With r2SCAN, we obtain for N on Si's site at the Si core of the Frank partial of vacancy type in SiC (P63mc) (4H polytype, Burgers vector 1/4[0001], line along ⟨11-20⟩, fault plane (0001), lowest core structure found, one defect per 12.3 Å of line) a nearest-neighbor distance of N at the dislocation core, charge state +1 of 1.72 Å, a Löwdin charge on N at the dislocation core in charge state +1 of -0.96 e, a distance from the dislocation core center to the most stable site, q = +1 of 1.8 Å and an excess Voronoi volume of its most stable site in the clean dislocation core, for charge state +1 of 11.2 %.